Computed values

At the PBEsol level, a neutral Ge vacancy (site 2 of 5) in monoclinic GaTi4Ge7 (C2) (48-atom supercell, referenced to the pure elements) shows a defect formation energy of 1.16 eV.

According to HSE06, substitutional Si on the In site (site 5 of 5) in orthorhombic GaIn5As3Sb3 (Pmm2) (1 out of 10) (remark: doubtful: it includes the strain energy of another functional's geometry) has a substitution energy of 1.41 eV.

According to rVV10, a sheet of Li2PdBr6 (P-31m) (4 layers) has a cleavage energy of 0.26 J/m2.

At the LDA level, substitutional Cd on the Sb site (site 4 of 6) in triclinic InBiSb6Te12 (P1) (1 out of 12) (remark: doubtful: it includes the strain energy of another functional's geometry) shows a substitution energy of -0.07 eV.

At the rVV10 level, Ca substituting for In in InSiTe3 (P-31m) (1 in 6) shows a calculated energy gap between occupied and unoccupied states of 0.000 eV.

At the HSE06 level, the (11-20) surface plane of trigonal AgYSe2 (P-3m1) (16.1 Å thick layer) shows an ionisation energy of 5.79 eV.

According to r2SCAN, the (0 1 0) surface plane of orthorhombic AgLa6Mg5 (Cmmm) (16.5 Å thick layer) has a work function of 3.12 eV.

According to r2SCAN, the (0 0 1) surface plane of orthorhombic RhLaSi2 (Cmcm) (4.2 Å thick layer) (remark: doubtful: it includes the strain energy of another functional's geometry) has a surface energy per unit area of 1.36 J/m2.

At the MACE-MPA-0 (machine-learned potential) level, orthorhombic ordered Mg0.4Cd0.6S0.6Se0.4 (Imm2) shows a cell volume per atom of 26.5 Å^3/atom.

At the OFR2 level, tetragonal Ni2PdWGe2 (P4mm) shows a DOS within ~0.4 eV of EF of 0.707 states/eV per atom.

According to PBEsol, a neutral S vacancy (site 2 of 4) in K2B2S7 (P-1) (44-atom cell, from the pure elements) (remark: doubtful: it relaxed to a cell whose proportions differ from the given one's by over 8%) has a defect formation energy of 0.83 eV.

At the BLYP level, cubic NiIrY2 (Fm-3m) (remark: doubtful: it includes the strain energy of another functional's geometry) shows an enthalpy of formation of -0.77 eV per atom.

According to HSE06, a (100) film of BaIn3Bi (about 7 Å thick, with Ga for the outermost In) has a DOS within ~0.2 eV of EF of 0.363 states/eV per atom.

At the TPSSh level, monoclinic Ga2Sr3P4 (C2/c) shows a calculated energy band gap of 1.64 eV.

At the SevenNet-l3i5 (machine-learned potential) level, the (1 0 1) surface plane of tetragonal Al4Cr2Zr (I4/mmm) (7.9 Å thick layer) shows a surface energy per unit area of 1.63 J/m2.

At the LAK level, substitutional N on the O site in rhombohedral GaCrB2O6 (R-3) (1 out of 24) (remark: doubtful) shows a total magnetization of the cell of 11 μ_B and a largest on-site spin moment of 2.873 μ_B.

At the PET-OMat-S (machine-learned potential) level, tetragonal Pd2Pt7NiCo2 (I4mm) shows a cell volume per atom of 14.5 Å^3/atom.

At the PBEsol level, monoclinic Zn4Mg7Ca3 (C2/m) shows a DOS within ~0.4 eV of EF of 0.558 states/eV per atom.

At the r²SCAN+D3(BJ)-ATM level, orthorhombic InSc2Y3N6 (Cmmm) shows a hole effective mass (harmonic mean over directions) of 0.367 m₀.

At the MS0 level, hexagonal Cr2W2CN3 (P-6m2) shows a DOS within ~0.4 eV of EF of 0.543 states/eV per atom.

According to r²SCAN+D3(BJ)-ATM, the (11-20) surface plane of rhombohedral ordered Ba2Si0.5Ge0.5 (R-3m) (5.5 Å thick layer) has a surface energy per unit area of 0.50 J/m2.

According to GW (G₀W₀@r²SCAN), hexagonal ordered Mg0.5Zn0.5S0.5Se0.5 (P63mc) has a calculated max. energy gap near EF of 3.537 eV and a calculated energy gap between occupied and unoccupied states of 3.537 eV.

According to r2SCAN, substitutional P on the S site in trigonal SnPb2STe2 (P-3m1) (1 out of 4) (remark: doubtful) has a substitution energy of 1.58 eV.

At the WC level, the (1 0 0) surface plane of orthorhombic Zn2MnN3 (Cmc21) (14.1 Å thick layer) (remark: not the ground state) shows a work function of 3.97 eV.